According to HSE06 on r2SCAN geometries, a Ga atom (bonded to 4 O; 3.23 Å from the defect) at interstitial H (charge -1; as a hydroxyl; nearest metals Ga at 2.4 Å, Ga at 2.5 Å, Ga at 2.8 Å, In at 2.9 Å and In at 3.2 Å) in amorphous In-Ga oxide (In:Ga = 1:2) (remark: such values missed their lab check; a learned potential made the glass; metals trap two of the electrons, and in HSE06 such forms are almost never as stable as charge +1; includes a lasting rearrangement of the glass) has a quadrupole coupling C_Q of ⁷¹Ga of -14.4 MHz.